DFT results

gas-phase reaction SiH2(NEt2)2 → SiH3(NEt2) + EtN=CHMe by transition-state theory on ωB97M(2)//PBE0-D3(BJ) (remark: not checked against measurements) → log10 of the high-pressure-limit rate constant in s⁻¹ at 200 °C -20.5, log10 of the high-pressure-limit rate constant in s⁻¹ at 300 °C -14.6, log10 of the high-pressure-limit rate constant in s⁻¹ at 400 °C -10.5
hydrogenated amorphous silicon, with 10% H (modelled as H12Si108), reaction Si-Si + H2O → Si-OH + H-Si of one molecule with one Si-Si bond, at one 2.45 Å bond picked for a low transition state, with the attacked Si bonded to 1 H and 3 Si, and the leaving Si to 4 Si at angles of 109°, 119° and 122° to the bond by r2SCAN+rVV10 (remark: this method missed its lab check on reaction energies; a learned potential made the glass; some cells of the glass have a lower form; includes a settling of the glass itself) → G(products) − G(reactants) at 25 °C with each gas at 1 bar -1.58 eV, G(products) − G(reactants) at 400 °C with each gas at 1 bar -1.03 eV, G(products) − G(reactants) at 900 °C with each gas at 1 bar -0.34 eV
beta-silicon carbide, interstitial O atom, neutral by HSE06 (remark: from a small supercell, whose images affect the defect strongly; rough, as an atom is too loosely held to be harmonic) → smallest eigenvalue of the on-site force-constant matrix of O 1.6 eV/Å², middle eigenvalue of the on-site force-constant matrix of O 9.8 eV/Å², on-site force constant of O along the stiffest direction 72.8 eV/Å²
amorphous Al2O3 surface at a coverage of 7.2 OH per nm², surface O atom (bonded to H, and to Si of the adsorbate; donating an H bond to O; 1.2 Å below the adsorbate-free surface's top heavy atom) beside reacted SiH2 (turned into H3OSi (with OH from the slab, on Al)), coverage 0.90 per nm² by PBEsol ΔSCF on r2SCAN+rVV10 geometries (remark: its lab check passed, but had no case like this; one small patch, and a learned potential made the glass; the surface is metastable, as it has a lower form; other products may be lower) → O 1s BE (vs. E_vac of the adsorbate-free surface, one-point calibration to experiment) 537.02 eV, O 1s relative binding energy (substrate line set to zero) 0.98 eV
bcc Mo(110) / about 7 Å of melt-quenched MoO2 / hcp Ru(0001) junction, mean of 3 small samples, listed from the bottom up, matched at 14:15 surface cells, strained by up to 1.4%, each crystal's close-packed rows turned from the last one's by 11° by r2SCAN + Landauer transport (remark: this method missed its lab check on sharp joins of pure metals; a learned potential made the glass; the film has reacted with the leads) → area-normalized resistance 10.7 fΩ m²
α-cristobalite SiO2(101) with 4.9 single Si-OH groups per nm², etch step (*NH)3SiF + HF(g) + H2O(g) → (*NH)2SiF2 + *NH2 + H2O(g) (HF breaking the Si-N back bond, with H2O as the proton's relay; NH in place of three of the site's O neighbours), 1.63 nm² cell by HSE06-D3(BJ)//r2SCAN+rVV10 (remark: not checked against measurements) → co-adsorption energy of both molecules before reaction (negative if bound) -1.23 eV, best-site net reaction energy including product desorption, relative to the separated reactants -0.58 eV, energy of reaction from the isolated reactants to the adsorbed products, without desorption -1.02 eV
bare W(110) surface, ordered monolayer of the alcohol C18H38O (R-OH → RO* + ½ H2, R = octadecyl), 3.54 molecules per nm², 1 per cell by BEEF-vdW on rev-vdW-DF2 geometries (remark: not checked against measurements) → energy change per molecule on reaction of the gas with the uncoated surface (negative if energy is released) -2.34 eV, φ (uncoated substrate) 5.06 eV
H-passivated Si(111) surface with one H bonded to each top-layer Si, band of the bend of SiH bonded to three Si (2 modes per cell) at the reacting site before the step Si-H* + HfCl4 → Si-HfCl3* + HCl, 1.2 nm² cell by r2SCAN+rVV10 (remark: not checked against measurements; this method's intensities are noisy on Si and Ge, and weak ones by twofold or more) → absolute IR intensity A per cell (E-field perpendicular to the surface) 0.1 km/mol
atomic Br adsorbed on Mo(111) by detailed balance with unit sticking on RPBE//rev-vdW-DF2 (remark: the same calculation in rev-vdW-DF2 missed its lab check on binding energies) → log₁₀ of the desorption rate coefficient in s⁻¹ at 200 °C -23.5, log₁₀ of the desorption rate coefficient in s⁻¹ at 300 °C -17.0, log₁₀ of the desorption rate coefficient in s⁻¹ at 400 °C -12.4
amorphous InGaZnO4 cooled from the melt at 3 K/ps, In atom (bonded to 5 O at 2.06 to 2.30 Å), defect-free, quenched sample 2 by LAK on r2SCAN geometries (remark: such values missed their lab check, which had only other elements; a learned potential made the glass) → indium-115 quadrupolar coupling C_Q -278 MHz
O vacancy with added H near the HfO2/Si(001) interface, 0.3 Å into the amorphous HfO2 from interface 1, the upper (001) face of Si against HfO2 by HISS (remark: one site in one model; one charge is only metastable; the passivant doesn't stay bonded at the defect; its depth differs with its charge; the same calculation in HSE06 missed its lab check) → E_t − E_v (+1/0), Si 1.91 eV
amorphous InGaZnO_x (In/Ga/Zn molar ratio 1/3/6), O atom (bonded to 1 In, 1 Ga and 2 Zn; 3.35 Å from the defect) at interstitial H (charge +1; as a hydroxyl; nearest metals Ga at 2.4 Å, Zn at 2.4 Å, Zn at 2.6 Å, Ga at 3.2 Å and Zn at 3.4 Å) by HSE06 on r2SCAN geometries (remark: such values missed their lab check; a learned potential made the glass) → ¹⁷O C_Q -1.90 MHz